DFT results

compound, symmetry, case, theory, formation energy [eV]
Al₂As₃In₄Sb₃, P1, "neutral Sb_Al (next to 3 As and 1 Sb), 24-atom host supercell, chemical potentials taken from the elemental phases", SevenNet-l3i5 (machine-learned potential), 1.37